First-principles data

| Formula | Symmetry | Case | Theory | Remark | Result |
|---|---|---|---|---|---|
| amorphous phase of In-Ga-Zn-O with 3:1:1 cation stoichiometry | - | In atom (bonded to 6 O; 3.74 Å from the defect) at an O vacancy (charge +2; the missing O was bonded to 2 In, 1 Ga and 1 Zn; nearest metals Zn at 2.3 Å, In at 2.5 Å, In at 2.7 Å, Ga at 2.9 Å and In at 3.1 Å) | r²SCAN | such values missed their lab check, which had only other elements; a learned potential made the glass | C_Q(¹¹⁵In) 242 MHz; electric field gradient asymmetry parameter 0.16 |
| MgO | Fm-3m | Hf on Mg's site, charge 0, spin 1, about C2h symmetry, nucleus: Hf with 6 O at 2.19 to 2.22 Å, part of the defect and with the most spin | HSE06 | - | Voronoi atomic spin population ρ 1.120 electrons; integrated s spin density inside the atomic PAW sphere 0.008 electrons; integrated p spin density inside the atomic PAW sphere 0.005 electrons; atomic d spin population ρd (PAW sphere) 1.015 electrons |
| N-precovered Ir(111) (3.9 N per nm²) with adsorbed CH₂C | - | slab cell with a surface area of 1.03 nm² | rev-vdW-DF2 | - | sum of net atomic Bader charges over the adsorbate -0.27 e; work function change upon adsorption, ΔΦ -0.37 eV; upper end of the adsorbate's harmonic vibrational spectrum 3094 cm-1 |
| aqueous-phase hydrolysis by H2O of the Si–O bond of the SiO_xN_y model cluster Si(OH)₃-OSi(NH₂)₃ | - | in pure water, 3 extra waters treated explicitly, associative pathway other than the most favorable one found | PBE0-D3(BJ)/SMD//B3LYP-D4 | this method missed its lab check | free energy of activation ΔG_act (25 °C, max. rise from reactants or any prior minimum) 78.9 kJ/mol |